alpha-Fe
functional: BLYP
calculated band gap: 0.00 eV
experimental value: band gap = 0 eV (a metal, no gap)

hexagonal ordered Ta0.5Nb0.5C (11-20) surface [P-6m2, No. 187], d_slab = 4.6 Å
functional: DFT (PBE)
surface energy per unit area: 2.49 J/m^2

cubic SnInK [F-43m, No. 216], point defect Hg_In, 1 in every 8 substituted
functional: DFT (PBEsol)
remark: doubtful
N(E) within ~0.4 eV of E_F: 0.226 states/eV per atom

orthorhombic ordered LiTa0.5Nb0.5O3 (010) surface [Amm2, No. 38], d_slab = 6.6 Å
functional: DFT (PBE)
E_vac − E_CBM: 3.88 eV

HfZr2TiO8 [I-4], La substituting for Zr (4-fold site), 1 in 8
functional: PET-OMat-S (machine-learned potential)
ΔE_sub: 1.78 eV

hexagonal CuLa3GeSe7 [P6_3, No. 173], point defect As_Se (site 1 of 3), 1 in every 14 substituted
functional: DFT (PBEsol)
cell parameter a: 10.60 Å
c lattice constant: 6.102 Å
⟨d_NN⟩ at the dopant site: 2.326 Å
relative change in mean atomic volume: -0.350 %

tetragonal SnSi2Ge3 (100) surface [I-4m2, No. 119], slab thickness 6.1 Å, H-passivated
functional: DFT (PBE)
surface formation energy with respect to the bulk and H2 molecules: 0.155 J/m^2

hexagonal Nb3CrS6 [P6_322, No. 182]
functional: HSE06 hybrid DFT
maximum site-projected spin moment: 2.770 μ_B